Computed values

DFT (PBEsol) predicts that PbSb2O6 [P-31m] has a lowest optical phonon at the zone centre (negative if imaginary) of 75.97 cm⁻¹, a mean lattice thermal conductivity at 300 K of 5.449 W/(m K), a lattice thermal conductivity across the c axis at 300 K of 6.885 W/(m K), a lattice thermal conductivity along the c axis at 300 K of 2.576 W/(m K) and a mean lattice thermal conductivity at 300 K with a single isotope of each element of 5.473 W/(m K).
DFT (PBEsol) gives potassium orthomolybdate [Fd-3m] a lowest optical phonon at the zone centre (negative if imaginary) of 60.47 cm⁻¹, a mean lattice thermal conductivity at 300 K of 1.421 W/(m K) and a mean lattice thermal conductivity at 300 K with a single isotope of each element of 1.430 W/(m K).
DFT (PBEsol) predicts that ScGa2AlN4 [P-42m] has a lowest optical phonon at the zone centre (negative if imaginary) of 181.0 cm⁻¹, a mean electronic relative permittivity of 6.004, a mean lattice thermal conductivity at 300 K of 59.16 W/(m K), a lattice thermal conductivity across the c axis at 300 K of 62.30 W/(m K), a lattice thermal conductivity along the c axis at 300 K of 52.87 W/(m K) and a mean lattice thermal conductivity at 300 K with a single isotope of each element of 61.32 W/(m K).
DFT-LDA gives MgZnO2 [R3m] a lowest optical phonon at the zone centre (negative if imaginary) of 112.4 cm⁻¹.